Simulation summary

compound & system & theory & mean distance to the nearest neighbour [Å] & distance between the film's outermost nuclei [Å] & shortest distance between two atoms [Å] \\
\hline
phi-AgIn$_2$ (101) surface & 8.9 Å film & PBE & 2.908 & 7.505 & 2.853 \\